DFT results

formula	space group	case	functional	remark	electron band mass [m0]	measured
La1 O4 Ta1	P-4m2	-	DFT-PBEsol	-	0.81	-
GeSi3	P3m1	-3% biaxial strain in the (0001) plane	DFT (r2SCAN)	-	0.25	-
O6 Sn2 Ti1 Zr1	Pmm2	+2% [001] uniaxial strain	optB88-vdW	doubtful	1.41	-
O6 Se1 Sn3	P-1	+1.6% (001) biaxial strain	DFT (LDA)	-	0.61	-
C2 Ca1 O6 Sr1	Pmc2_1	ε_biax = +2.25% in the (001) plane, all other strains zero	DFT-PBE	-	0.94	-
Ga1 Se1 Te1 Tl1	Fmmm	-	DFT (r2SCAN)	-	0.63	-
Br2 Ca1 Cl2 Mg1	Cm	-	PBE+D3(BJ)	-	0.43	-
Ca3 S1 Se2	P3m1	-	RPBE	-	0.60	-
S1 Se1 Sn1	-	atomically thin sheet	DFT (LDA)	doubtful	0.30	-
Cl6 Cs4 Pb1	R-3c	-1.6% (11-20) biaxial strain	DFT-PBE	-	1.18	-
ZnSc2O4	Fd-3m	-	optB88-vdW	-	0.47	-
Al3GaP4	P-43m	+1.6% biaxial strain in the (111) plane, other dimensions held	r2SCAN+D4	doubtful	0.53	-
RbLiTa2O6	R3m	-	DFT-PBEsol	-	0.58	-
ferruccite (NaBF4)	-	strained +2.4% in shear between [010] and [001]	DFT (LDA)	-	0.61	-
Al2 O6 Sr1 Zr1	R32	-	DFT-PBEsol	-	1.43	-
In2 O6 Sn3	I4/mmm	-	DFT (r2SCAN)	-	0.36	-
O5 Ta2	Cmmm	-0.8% [100] uniaxial strain	DFT-PBE	doubtful	0.42	-
As2 Li1 O7 Sc1	C2	uniaxial ε_[100] = +2.4%, ε_⊥ = 0	DFT-PBE	-	0.57	-
Sc2SrSnO6	R3	-	DFT (r2SCAN)	-	0.55	-
27R-SiC	-	-	DFT-PBEsol	-	0.39	SiC (α, P63mc): electron mass 0.6 m_e (averaged effective mass)
Cu2ScAlO4	P-6m2	-1.5% biaxial strain in the (11-20) plane	DFT-PBEsol	doubtful	0.68	-
Br1 Cl5 Cs2 Tl2	I4mm	-	DFT-PBEsol	-	0.26	-
Nb2 Pd3 Se8	Pbam	-	r2SCAN+rVV10	-	0.60	-
SnGeSi10	Cm	+2.4% biaxial strain in the (001) plane, other dimensions held	DFT-PBEsol	doubtful: the gap is so narrow that the bands may be inverted	0.29	-
Ca1 S1 Se1 Zn1	P3m1	-	DFT-PBE	-	0.21	-
NaBiO3	R3c	started as R3c	DFT (r2SCAN)	-	0.66	-
α-Li3N	-	+0.5% (0001) biaxial strain	AM05	-	0.28	-
ordered HfS1.5Se0.5	-	atomically thin sheet	DFT-PBE	-	0.41	-
ordered Hg0.5Zn0.5S	P3m1	+1% (11-20) biaxial strain	DFT-PBEsol	-	0.06	-
TiSiO4	F-43m	-	rSCAN	-	4.18	-
ordered Mg0.2Zn0.8O	I-4m2	+3% (110) biaxial strain	WC	-	0.19	-
Ag2CO3	P21/m	-2.4% uniaxial strain along [010]	GLLB-SC	-	0.72	-